Simulation summary

[r2SCAN+rVV10] ScCoNiGa intermetallic (F4̄3m), Co_{Sc}⁰ center, 32-atom cell, μ_i = μ_i(pure element): defect formation enthalpy ΔH_f = 1.37 eV
[HSE03] In3Te (P4/mmm) (remark: doubtful): density of states within about 0.2 eV of the Fermi energy = 0.245 states/eV per atom
[r²SCAN] K₄InBr₅ (potassium indium bromide) (I4/m), (001)-oriented surface, 6.5 Å slab: valence band maximum below the vacuum level = 5.26 eV
[HSE] InRbPo(001) (Cmcm), 5.5 Å slab: computed minimum direct energy gap = 1.589 eV